1. clean Si(100)-p(2×2) with buckled dimers, surface Si atom (bonded to 3 Si, and to Al of the adsorbate; 0.2 Å below the adsorbate-free surface's top heavy atom; one of 2 alike) beside reacted AlMe2Cl (split into CH3AlCl (on Si) and CH3 (on Si)), adsorbed at a surface density of 0.85 × 10¹⁴ per cm²: r2SCAN ΔSCF on r2SCAN+rVV10 geometries (remark: its lab check passed, but had no case like this; other products may be lower) binding energy Eb of the silicon 2p3/2 level with respect to the vacuum level of the surface without adsorbates (calibrated to one measured line) 103.67 eV, Si 2p3/2 binding energy shift relative to the substrate peak -0.57 eV, initial-state part of BE(Si 2p3/2) − BE(substrate Si 2p3/2) -0.59 eV, ΔBE_final(Si 2p3/2) vs. substrate peak 0.02 eV